{"compound": "Sr2Mg2ZnAg3Si4", "space_group": "Cm", "method": "PBEsol", "mean separation ⟨d⟩ between silver and its 7 closest neighbors [Å]": 2.708, "mean separation ⟨d⟩ between zinc and its 7 closest neighbors [Å]": 2.740}